DFT results

According to PET-OMat-S (machine-learned potential), Nb2WCrC2 (P4mm, No. 99) has a volume per atom of 12.5 Å^3/atom.

According to PBEsol, Co3Cu (R-3m, No. 166) has a volume per atom of 10.6 Å^3/atom.

At the r2SCAN+D3(BJ) level, Cs2PdTe2 (Pbam, No. 55) shows a volume per atom of 37.4 Å^3/atom.

At the rVV10 level, Ac2SiBr2 (P-3m1, No. 164) shows a volume per atom of 36.4 Å^3/atom.